Calculated properties

r2SCAN+rVV10//rev-vdW-DF2 run on the reaction cyclo[C(CH3)CH2CH2CH2CH]* → cyclo[C(CH3)CH2CH2CHCH]* + H* on Hf/N-terminated HfN(100) (remark: the same calculation in rev-vdW-DF2 missed its lab check) finished: activation barrier from the adsorbed reactant = 0.91 eV, energy of the transition state relative to the gas-phase reactant = -0.60 eV
r2SCAN+rVV10 run on β-Si3N4(0001) surface with NH2 and NH densities of 6.0 and 6.0 per nm², after 5.3 HF per nm² were adsorbed, 1.50 nm² cell finished: mean Bader charge (added H bonded to 1 N) = 0.48 e, mean H-N bond length (added H bonded to 1 N) = 1.045 Å
CCSD(T)//ωB97X-D3(BJ) run on gas-phase dissociative ionization e⁻ + Zr(NH2)2(NMe2) → Zr(NH2)2 + NMe2⁺ (rearranged) + 2 e⁻ (remark: not checked against measurements; a ground state's spin is unsure) finished: thermochemical threshold energy at 0 K = 9.85 eV
DFT-PBEsol run on TiO2 (titanium oxide) in P4_2/mnm, rutile-type structure finished: lattice constant a = 4.592 Å, lattice constant c = 2.939 Å; vs measured: a = 4.59 Å (tP6)
PBEsol on r2SCAN geometries run on intermetallic OsAl in Pm-3m, vacancy-assisted calcium migration, on Al's site, paired with a vacancy of Al, rich limits set by the pure elements or spontaneous vacancies, ignoring other compounds (remark: the same calculation in r2SCAN missed its lab check; an upper bound; diffusion in real samples may be far faster) finished: activation energy of diffusion with equilibrium vacancies (Os-rich) = 5.98 eV, activation energy of diffusion with equilibrium vacancies (Al-rich) = 6.69 eV
hybrid DFT (HSE06) run on monoclinic HfO2 in P21/c, Os on Hf's site, charge -1, spin 1/2, about C1 symmetry, nucleus: O with 3 Hf at 2.12 to 2.26 Å and 1 Os at 2.18 Å, 2.18 Å from the atom with the most spin finished: net p spin on the atom (in its PAW sphere) = 0.010 electrons
DFT (r2SCAN) run on Si dangling bond (backed by two Si and one Ge) with N in place of the Si near the interface of HfO2/SiO2 on Si0.5Ge0.5(001) strained to Si, 0.6 Å into the Si0.5Ge0.5 from interface 1, the upper (001) face of Si0.5Ge0.5 against SiO2 (remark: one site in one model; shallow levels aren't counted) finished: stable charge with the Fermi level at the VBM of Si0.5Ge0.5 = 0.00 e, stable charge with the Fermi level at the CBM of Si0.5Ge0.5 = -1 e
r2SCAN+rVV10 run on free-standing HfO2 slab (parent phase: tetragonal P42/nmc, orientation: (101), cation layers: 6), indexed on a 3.6 × 3.6 × 5.2 Å cell, with 2 H2O taken up on each face, doped with 1 Al for Hf and 1 interstitial H per 45 Å² cell, dopants in the second cation layer at the face with the lower vacuum level before doping (remark: not checked against measurements; the doped film is only metastable; sensitive to the arrangement of H; the k-mesh can miss a band edge) finished: ionisation energy (face with the higher vacuum level before doping) = 6.91 eV, ionisation energy (face with the lower vacuum level before doping) = 6.99 eV, electron affinity (face with the higher vacuum level before doping) = 2.20 eV, electron affinity (face with the lower vacuum level before doping) = 2.27 eV, calculated band gap (counting any surface states) = 4.72 eV
LAK on r2SCAN geometries run on amorphous indium gallium oxide with an atomic In:Ga ratio of 1:2, O atom (bonded to 2 In and 1 Ga at 1.83 to 2.16 Å), defect-free, quenched sample 6 (remark: such values missed their lab check; a learned potential made the glass) finished: quadrupole coupling C_Q of ¹⁷O = 3.80 MHz
r2SCAN-D4//ωB97X-D3(BJ) run on ligand redistribution Ti(CH3)Cl3(g) + Zn(C2H5)2(g) → Ti(C2H5)Cl3(g) + Zn(C2H5)(CH3)(g) (remark: not checked against measurements; a lower saddle may exist) finished: activation enthalpy at 298 K (from separated reactants, singlet path) = 17.0 kJ/mol
RPBE//rev-vdW-DF2 run on the reaction CH3CH2I* → CH3CHI* + H* on Ir(111) precovered with 1.9 (MeCp) per nm², 1.61 nm² cell (remark: not checked against measurements) finished: reaction energy (each species adsorbed separately) = 0.33 eV
DFT (r2SCAN) run on amorphous indium zinc oxide with an atomic In:Zn ratio of 1:3, O atom (bonded to 1 In and 3 Zn; 3.19 Å from the defect) at an O vacancy (charge 0; the missing O was bonded to 2 In and 2 Zn; nearest metals Zn at 1.8 Å, In at 2.2 Å, In at 2.2 Å, Zn at 2.4 Å and Zn at 3.1 Å) (remark: such values missed their lab check; a learned potential made the glass; it may ionize in a larger cell; the sign means little, as η is near 1) finished: quadrupole coupling C_Q of ¹⁷O = -1.93 MHz, field-gradient asymmetry η = 0.99
DFT (r2SCAN) run on intermetallic NbAl3 in I4/mmm, D022 structure, in tension along [100], other stresses relaxed (remark: past the first instability in r2SCAN) finished: true tensile stress (at 15% tensile strain) = 24.8 GPa, true tensile stress (at 15.7% tensile strain) = 24.8 GPa, true tensile stress (at 16.2% tensile strain) = 24.6 GPa, true tensile stress (at 16.9% tensile strain) = 23.9 GPa, true tensile stress (at 17.5% tensile strain) = 21.3 GPa
r2SCAN+rVV10 + harmonic transition-state theory on rescaled r2SCAN geometries and vibrations run on TiTaN2 (titanium tantalum nitride) in I4_1/amd, migration of the hydrogen interstitial, no tunneling, in the fastest direction, within the (001) plane (remark: not checked against measurements; the real crystal is probably full of vacancies, unlike this ideal one; most of the impurity would be trapped at vacancies, so a measured diffusivity would be lower) finished: log10 of the diffusivity in m²/s (100 °C) = -16.4, log10 of the diffusivity in m²/s (400 °C) = -12.1, log10 of the diffusivity in m²/s (800 °C) = -10.0, activation energy of diffusion (Arrhenius slope at 400 °C) = 0.73 eV, log10 of the diffusion prefactor D0 in m²/s (400 °C) = -6.6
HISS run on an O vacancy near the interface of Hf0.5Zr0.5O2/SiO2 on Si(001), 0.1 Å into the amorphous SiO2 from interface 2, the first interface of SiO2 with Hf0.5Zr0.5O2, at a site bonded to 1 Hf + 1 Si + 1 Zr (remark: one site in one model; the same calculation in HSE06 missed its lab check) finished: transition level above valence band of Si (+1/0) = 1.31 eV
DD-PBE0 on HSE06 geometries run on 4H-SiC in P63mc, Pd on Si's site, 4H polytype, charge +1, spin 1/2, on the hexagonal site of Si, about C3v symmetry, nucleus: C with 3 Si at 1.88 to 1.90 Å and 1 Pd at 2.02 Å, 3.38 Å from the atom with the most spin, mean of 3 alike finished: isotropic ¹³C hyperfine coupling a = 2.93 MHz, axial ¹³C hyperfine coupling b (A∥ = a + 2b) = 5.56 MHz, net spin on the atom (in its Voronoi cell) = 0.051 electrons
hybrid DFT (HSE06) run on V_Ga near the SiO2/(1-100)-oriented GaN interface, 3.4 Å into the GaN from interface 2, at a site bonded to 4 N (remark: one site in one model) finished: net spin moment (charge state -3) = 0.00 μB, shortest distance across the vacancy, N-N (charge state -3) = 3.45 Å
LAK on r2SCAN geometries run on amorphous In-Zn oxide (In:Zn = 2:1), O atom (bonded to 2 In and 1 Zn; 3.34 Å from the defect) at an O vacancy holding one H (charge +1; as H on metal; the missing O was bonded to 3 In and 1 Zn; nearest metals In at 2.1 Å, In at 2.2 Å, In at 2.5 Å, Zn at 2.7 Å and In at 3.6 Å) (remark: such values missed their lab check; a learned potential made the glass; includes a lasting rearrangement of the glass) finished: quadrupole coupling C_Q of ¹⁷O = 4.49 MHz
DFT-PBEsol run on Ge(100)-(2×1):H,SH (one of each per dimer, SH at the same end of every dimer in a row), band of the antisymmetric C-H stretch of CH3 bonded to N (the higher in wavenumber of 2 such; 3 modes per cell) at the reacting site after the step S-H* + Hf(NMe2)4 → S-Hf(NMe2)3* + HNMe2, 1.3 nm² cell (remark: not checked against measurements; the product may have lower forms) finished: infrared intensity (per cell, field normal to the surface) = 2.0 km/mol
HSE06 ΔSCF on r2SCAN geometries run on bixbyite Y2O3, nitrogen-silicon pair (N_O–Si_Y), charge -2, on the Y site with 6 O at 2.25 to 2.33 Å, atom: Si with 1 N at 1.72 Å, 2 O at 1.73 to 1.75 Å and 3 Y at 2.88 to 3.00 Å, part of the defect (remark: such values missed their lab check; the frozen core may make Si's shifts 10 to 20% too large) finished: core-level Si 2p binding-energy shift (relative to Si on Y's site at charge +1) = -2.94 eV
r2SCAN+rVV10 run on H/Si(110) at a coverage of one H on every top-layer Si atom, etch step (*Si)(*SiH)2Si• + PF5(g) → (*Si)(*SiH)2SiF + PF4(g) (the dangling bond taking F from PF5), 1.25 nm² cell (remark: this method missed its lab check on barriers; semilocal DFT tends to lower or remove radicals' barriers) finished: activation barrier (from the adsorbed state) = 0.48 eV, transition-state energy (relative to the separated reactants) = 0.29 eV, reverse barrier (from the adsorbed products) = 0.80 eV, overall barrier (largest rise from any state to a later one, desorption included) = 0.48 eV
optB88-vdW//rev-vdW-DF2 run on Ru(PF3)4 adsorbed on the Al/Ru-terminated RuAl(110) surface (remark: the same calculation in rev-vdW-DF2 missed its lab check; some starts fell apart, so it may be short-lived) finished: formation energy (against Ru(s), HF(g), PH3(g) and H2(g)) = -10.71 eV
one-shot HSE06 on r2SCAN+rVV10 orbitals and geometries run on a free-standing (001) film of 3 cation layers cut from polar orthorhombic (Pca21) ZrO2, polar axis c, with 1 × (F⁻ added on the positive face and O replaced by F on the negative face) per 27 Å² cell (remark: not checked against measurements; the bare film is only metastable) finished: energy change from the bare film (per pair of charges put on the faces, taking up HF and giving off H2O, negative if favorable) = -3.775 eV, change in ionisation energy from the bare film (from the bulk band edge, mean of both faces) = 0.01 eV
DFT (r2SCAN) run on Ti-doped polar orthorhombic Hf0.5Zr0.5O2 (Pca2₁) with Ti on 12.5% of cation sites, (111) film at -2% biaxial strain, one quasi-random Hf14Zr14Ti4O64 cell, single domain, axis 1 the long one and 3 along the polarization as counted from fluorite (remark: not checked against measurements) finished: piezoelectric constant d33,f of a clamped film (along its normal) = -4.58 pm/V
r2SCAN+rVV10 run on single W adatom on Ta(110) with Ge in a quarter of its top layer (remark: this method missed its lab check on metal adatoms; the adatom is metastable, as it's lower once it enters or rearranges the surface; the clean slab's structure differs between functionals; the added element's arrangement is assumed) finished: adsorption energy from the free atom (negative if bound) = -6.531 eV
RPBE on r2SCAN geometries run on NbSi2 (niobium silicide) in P6_222, tantalum-for-silicon substitution (Ta_Si) (remark: not checked against measurements) finished: solution energy (against bulk Ta and bulk Si) = 1.93 eV
RPBE on r2SCAN geometries run on Sb on Ta's site in amorphous Ta40W35Si25, mean over sites (remark: not checked against measurements; a learned potential made the glass; only 2 sites gave a value) finished: substitution energy (against bulk Sb and bulk Ta) = 2.18 eV
HSE06 on r2SCAN geometries run on amorphous In-Ga-Zn oxide (In:Ga:Zn = 3:1:1), Zn atom (bonded to 4 O; 2.93 Å from the defect) at an O vacancy (charge +2; the missing O was bonded to 2 In and 2 Zn; nearest metals In at 2.0 Å, In at 2.2 Å, Zn at 2.6 Å, Zn at 2.9 Å and Zn at 3.1 Å) (remark: such values missed their lab check; a learned potential made the glass; includes a lasting rearrangement of the glass) finished: quadrupole coupling C_Q of ⁶⁷Zn = -30.9 MHz
B3LYP-D4/C-PCM run on the fifth transition state in the aqueous cleavage of the Si-N bond of Si(NH2)3-NHBH2 (a cluster model of SiBN) by water (helped by H3PO4), 3 further explicit waters, etchant at 1 mol/L, associative path; at this point: H transfer finished: Si-N distance (bond to the leaving group) = 1.941 Å, magnitude of the imaginary frequency = 636 cm-1
PBEsol ΔSCF on r2SCAN+rVV10 geometries run on hydroxyl-terminated α-Al2O3(0001) at a bridging OH coverage of 15.3 nm⁻², Zr atom (in ClZr; bonded to Cl, and to 3 O of the surface) of the adsorbed product of the step O-H* + (O)2ZrCl2* → (O)3ZrCl* + HCl (earlier: ZrCl4 binds at O-H and loses Cl as HCl, then the grafted group loses Cl as HCl to another O-H), coverage 0.73 per nm² (remark: not checked against measurements; the product may have lower forms; less sure for a transition metal in a compound) finished: core-level Zr 3d5/2 binding-energy shift (relative to Zr bonded to 4 Cl in gaseous ZrCl4) = -3.82 eV
rev-vdW-DF2//r2SCAN+rVV10 run on α-cristobalite SiO2(101) surface with 4.9 single silanol groups/nm², reaction O-Si(OEt)3* + NH2 → O-Si(OEt)2(OCHMe)* + NH3 (hydrogen abstraction by a radical; following O-H* + Si(OEt)4 → O-Si(OEt)3* + EtOH; the grafted Si is bonded to one O of the surface), 1.63 nm² cell (remark: not checked against measurements; no other adsorption site was searched) finished: adsorption energy before reaction (negative if bound) = -0.17 eV
DFT (r2SCAN) run on wurtzite AlN, magnesium-hydrogen pair (Mg_Al–H_i), charge 0, Cs symmetry, local vibrational mode: the highest of 3, mainly a stretch of N-H finished: harmonic wavenumber = 3245 cm-1, harmonic wavenumber (D in place of the defect's H) = 2369 cm-1, harmonic wavenumber (¹⁵N in place of ¹⁴N at an N 1.03 Å from the defect's H) = 3238 cm-1